First-principles data

| formula | space group | system | functional | remark | result |
|---|---|---|---|---|---|
| Al5GaPBi2Sb3 | Cm | - | SevenNet-0 (machine-learned potential) | - | G_H 16.44 GPa; Hill-averaged Young's modulus 44.10 GPa; isotropic Poisson ratio (VRH) 0.341; v_L (polycrystal) 3.771 km/s; S-wave velocity of the polycrystalline material 1.851 km/s; Debye temperature from elastic constants 200.6 K |
| Zn3CdTe4 | I-42m | - | PET-OMAD-S+D3(BJ) (machine-learned potential) | - | G_H 20.90 GPa; Hill-averaged Young's modulus 55.12 GPa; stiffness matrix element C11 68.15 GPa; stiffness matrix element C12 42.15 GPa; stiffness matrix element C13 41.88 GPa; stiffness matrix element C33 67.16 GPa |
| H3CdSBr3 | P1 | - | PET-MAD-S 1.6+D3(BJ) (machine-learned potential) | - | G_H 5.45 GPa; Hill-averaged Young's modulus 14.35 GPa; isotropic Poisson ratio (VRH) 0.317 |
| GaNaTe2 | I4/mcm | - | r2SCAN | - | G_H 7.28 GPa; Hill-averaged Young's modulus 19.84 GPa; stiffness matrix element C11 28.17 GPa; stiffness matrix element C12 27.58 GPa; stiffness matrix element C13 8.47 GPa |
| C10H8N2O2Te | P-1 | - | rVV10 | - | G_H 4.58 GPa; Hill-averaged Young's modulus 12.51 GPa; isotropic Poisson ratio (VRH) 0.365 |
| InB3SbAs3 | P1 | - | PBEsol | - | G_H 59.15 GPa; Hill-averaged Young's modulus 146.7 GPa; isotropic Poisson ratio (VRH) 0.240; Vickers hardness (empirical model) 8.932 GPa; v_L (polycrystal) 5.479 km/s; S-wave velocity of the polycrystalline material 3.205 km/s |
| ScAgSeS | R3m | - | PET-OMAD-S (machine-learned potential) | - | G_H 11.49 GPa; Hill-averaged Young's modulus 32.86 GPa; stiffness matrix element C11 127.5 GPa; stiffness matrix element C12 52.62 GPa; stiffness matrix element C13 64.32 GPa; stiffness matrix element C33 96.67 GPa |
| ScYNa2Te4 | P2/m | - | PBEsol | - | G_H 20.13 GPa; Hill-averaged Young's modulus 50.34 GPa; isotropic Poisson ratio (VRH) 0.250; v_L (polycrystal) 3.523 km/s; S-wave velocity of the polycrystalline material 2.033 km/s |
| PtPdTa2Ge2 | Pmc21 | - | MACE-MPA-0 (machine-learned potential) | - | G_H 55.08 GPa; Hill-averaged Young's modulus 151.4 GPa; isotropic Poisson ratio (VRH) 0.374; v_L (polycrystal) 4.414 km/s; S-wave velocity of the polycrystalline material 1.980 km/s; Debye temperature from elastic constants 264.3 K |
| Ga2NbHf2 | P4/mbm | on the lattice of Ta2NbGa2 | PET-OMat-S (machine-learned potential) | - | G_H 91.79 GPa; Hill-averaged Young's modulus 238.2 GPa; stiffness matrix element C11 311.8 GPa; stiffness matrix element C12 140.9 GPa; stiffness matrix element C13 156.2 GPa; stiffness matrix element C33 243.5 GPa |
| NiPdFe | Amm2 | - | SevenNet-l3i5 (machine-learned potential) | - | G_H 47.40 GPa; Hill-averaged Young's modulus 130.2 GPa; isotropic Poisson ratio (VRH) 0.373; v_L (polycrystal) 4.918 km/s; S-wave velocity of the polycrystalline material 2.213 km/s; Debye temperature from elastic constants 319.0 K |
| HfS2 (hafnium disulphide) | P-3m1 | on the lattice of HfSe2 | r2SCAN+D3(BJ) | - | G_H 17.99 GPa; Hill-averaged Young's modulus 40.16 GPa; stiffness matrix element C11 119.4 GPa; stiffness matrix element C12 14.57 GPa; stiffness matrix element C13 -2.50 GPa |
| AlCo3Mn2 | Cmmm | - | PET-OMat-S (machine-learned potential) | - | G_H 93.47 GPa; Hill-averaged Young's modulus 241.6 GPa; isotropic Poisson ratio (VRH) 0.292; v_L (polycrystal) 6.491 km/s; S-wave velocity of the polycrystalline material 3.518 km/s; Debye temperature from elastic constants 517.9 K |
| MgHg2ZnSe4 | R3m | - | PET-OMat-S (machine-learned potential) | - | G_H 16.84 GPa; Hill-averaged Young's modulus 44.92 GPa; stiffness matrix element C11 71.10 GPa; stiffness matrix element C12 33.19 GPa; stiffness matrix element C13 29.44 GPa; stiffness matrix element C33 79.05 GPa |
| NaCs2AsF6 | Fm-3m | - | PET-MAD-S 1.6 (machine-learned potential) | - | G_H 20.78 GPa; Hill-averaged Young's modulus 53.09 GPa; stiffness matrix element C11 62.87 GPa; stiffness matrix element C12 28.16 GPa; stiffness matrix element C44 23.45 GPa; isotropic Poisson ratio (VRH) 0.277 |
| Sc3Se2S | Immm | - | MACE-MPA-0 (machine-learned potential) | - | G_H 43.67 GPa; Hill-averaged Young's modulus 110.2 GPa; isotropic Poisson ratio (VRH) 0.262; v_L (polycrystal) 5.436 km/s; S-wave velocity of the polycrystalline material 3.087 km/s; Debye temperature from elastic constants 378.8 K |
| BiAg3Se4 | I-42m | - | PET-OMat-S (machine-learned potential) | - | G_H 9.20 GPa; Hill-averaged Young's modulus 25.80 GPa; stiffness matrix element C11 51.65 GPa; stiffness matrix element C12 40.45 GPa; stiffness matrix element C13 40.60 GPa; stiffness matrix element C33 50.46 GPa |
| Mn3Si | Pm-3n | - | PBEsol | doubtful | G_H 112.0 GPa; Hill-averaged Young's modulus 295.2 GPa; stiffness matrix element C12 181.7 GPa; isotropic Poisson ratio (VRH) 0.318; v_L (polycrystal) 7.501 km/s; S-wave velocity of the polycrystalline material 3.872 km/s |
| WIr7 | Fm-3m | - | GFN1-xTB (tight binding) | - | G_H 127.7 GPa; Hill-averaged Young's modulus 321.4 GPa; stiffness matrix element C11 373.4 GPa; stiffness matrix element C12 145.3 GPa; stiffness matrix element C44 137.8 GPa; isotropic Poisson ratio (VRH) 0.258 |
| Zn6AgTi | P4/mmm | - | PET-MAD-S 1.6 (machine-learned potential) | - | G_H 38.82 GPa; Hill-averaged Young's modulus 102.3 GPa; stiffness matrix element C11 145.4 GPa; stiffness matrix element C12 57.81 GPa; stiffness matrix element C13 80.04 GPa; stiffness matrix element C33 116.0 GPa |
| ZrSn3S4Se4 | P2/m | - | PET-MAD-S 1.6+D3(BJ) (machine-learned potential) | - | G_H 19.80 GPa; Hill-averaged Young's modulus 50.01 GPa; isotropic Poisson ratio (VRH) 0.263 |
| In6N4PAs | P3m1 | - | PET-OMAD-S (machine-learned potential) | - | G_H 31.04 GPa; Hill-averaged Young's modulus 83.68 GPa; stiffness matrix element C11 131.1 GPa; stiffness matrix element C12 73.79 GPa; stiffness matrix element C13 61.85 GPa; stiffness matrix element C33 171.5 GPa |
| RuVLiSi | F-43m | - | PET-OMat-S (machine-learned potential) | - | G_H 89.42 GPa; Hill-averaged Young's modulus 228.2 GPa; stiffness matrix element C11 239.8 GPa; stiffness matrix element C12 135.1 GPa; stiffness matrix element C44 128.0 GPa; isotropic Poisson ratio (VRH) 0.276 |
| Al2Ga2As3Sb | R3m | - | GFN1-xTB (tight binding) | - | G_H 23.58 GPa; Hill-averaged Young's modulus 62.65 GPa; stiffness matrix element C11 95.55 GPa; stiffness matrix element C12 46.43 GPa; stiffness matrix element C13 37.99 GPa; stiffness matrix element C33 112.0 GPa |
| AlNb2 | I4/mmm | on the lattice of Nb2In | PET-OMAD-S (machine-learned potential) | - | G_H 39.93 GPa; Hill-averaged Young's modulus 105.2 GPa; stiffness matrix element C11 139.2 GPa; stiffness matrix element C12 103.8 GPa; stiffness matrix element C13 61.55 GPa; stiffness matrix element C33 138.5 GPa |
| GaInNa2Te4 | Amm2 | - | MACE-MPA-0 (machine-learned potential) | - | G_H 4.31 GPa; Hill-averaged Young's modulus 12.15 GPa; isotropic Poisson ratio (VRH) 0.409; v_L (polycrystal) 2.607 km/s; S-wave velocity of the polycrystalline material 1.023 km/s; Debye temperature from elastic constants 103.3 K |
| LaCaPTe | R3m | - | LDA | - | G_H 36.03 GPa; Hill-averaged Young's modulus 89.78 GPa; stiffness matrix element C11 107.8 GPa; stiffness matrix element C12 32.35 GPa; stiffness matrix element C13 39.86 GPa |
| PdNbTa | P4/nmm | - | PET-OMat-S (machine-learned potential) | - | G_H 51.46 GPa; Hill-averaged Young's modulus 140.9 GPa; stiffness matrix element C11 241.3 GPa; stiffness matrix element C12 173.6 GPa; stiffness matrix element C13 136.5 GPa; stiffness matrix element C33 245.3 GPa |
| PbBa2SrTe4 | P2/m | - | SevenNet-l3i5 (machine-learned potential) | - | G_H 14.34 GPa; Hill-averaged Young's modulus 36.96 GPa; isotropic Poisson ratio (VRH) 0.288; v_L (polycrystal) 2.948 km/s; S-wave velocity of the polycrystalline material 1.608 km/s; Debye temperature from elastic constants 155.6 K |
| BeRbP | P63/mmc | - | PBEsol | - | G_H 34.68 GPa; Hill-averaged Young's modulus 83.28 GPa; stiffness matrix element C11 124.9 GPa; stiffness matrix element C12 29.22 GPa; stiffness matrix element C13 8.58 GPa |
| GaNi6Mn | P4/mmm | - | SevenNet-0 (machine-learned potential) | - | G_H 50.12 GPa; Hill-averaged Young's modulus 135.2 GPa; stiffness matrix element C11 189.3 GPa; stiffness matrix element C12 122.9 GPa; stiffness matrix element C13 132.1 GPa; stiffness matrix element C33 187.9 GPa |
| ZnRh2Ba2 | C2/c | - | PET-MAD-S 1.6 (machine-learned potential) | - | G_H 17.66 GPa; Hill-averaged Young's modulus 48.17 GPa; total-energy difference E − E_R-3m 37.17 meV per atom; isotropic Poisson ratio (VRH) 0.364; v_L (polycrystal) 3.332 km/s; S-wave velocity of the polycrystalline material 1.541 km/s |